DFT results

H interstitial near the SiO2/GaN(1-100) interface, 4.6 Å from interface 1 in a-SiO2, bonded to 1 O for q = +1 and to 1 Si for q = -1 / HSE (remark: one site in one model; this method missed its lab check) / 1H isotropic hyperfine interaction at the main spin-bearing atom, charge state 0 1457.0 MHz